First-principles data

DFT (PBEsol) predicts that Ca2HfMnBi4 [P-4m2] (+1.5% biaxial strain in the (001) plane, other dimensions held) has a net magnetization of 0.4 μB per atom.
DFT (PBEsol) predicts that rhombohedral Co4GaGe3 [R3] has a net magnetization of 0.1 μB per atom.